| crystal | space group | case | method | result |
|---|---|---|---|---|
| Ir2Pt3 | R-3m | - | PET-OMat-S (machine-learned potential) | bulk modulus B0 267 GPa |
| Li₃TaNb₂Co₃Al₃ | Cc, no. 9 | - | r2SCAN | heat of formation -0.15 eV atom⁻¹ |
| Ag₁₂In₃Sn | P4/mmm, no. 123 | - | TM | V/N 17.9 A^3/atom |
| C₁₂H₁₂S₄ | P2₁/c, no. 14 | at 6 GPa | SCAN | me* 4.33 m₀ |
| Fe₂Zn₃Ge | P6₃/mmc, no. 194 | - | r2SCAN | magnetization M 0.92 μB per atom |
| Ti4Se3S | C2 | - | PBEsol | lowest optical-branch frequency at the BZ center (negative for an imaginary mode) 149.8 1/cm |
| LaZn₂In | Cmcm, no. 63 | - | PET-OMat-S (machine-learned potential) | lowest optical-branch frequency at the BZ center (negative for an imaginary mode) 64.49 1/cm |
| V₂CrMn | P4/mmm, no. 123 | - | r2SCAN | bulk modulus B0 249 GPa |
| Ag₂CoSnS₄ | I4̄, no. 82 | biaxial ε∥ = -0.5%, (001) plane | r2SCAN | lattice parameter a 5.737 Å; c-axis lattice parameter 10.92 Å; mass density 4.818 g/cm^3; mean nearest-neighbour distance 2.363 Å; minimum distance from Co to its nearest neighbors 2.277 Å; first-shell Co bond distance (max.) 2.277 Å |
| AlBNSb | P3m1, no. 156 | - | LDA | density of states N(E) averaged over approximately EF ± 0.4 eV 0.160 states/eV per atom |
| Hf2TiWNi2Si6 | Cm | - | r2SCAN | V/N 14.8 A^3/atom |
| Ag₃Cl₅ | C2/m, no. 12 | under uniaxial strain of +1% in the [010] direction | r2SCAN | lattice parameter a 11.21 Å; b-axis lattice constant 6.162 Å; c-axis lattice parameter 7.919 Å; mass density 4.256 g/cm^3; mean nearest-neighbour distance 2.461 Å; minimum distance from Ag to its nearest neighbors 2.454 Å |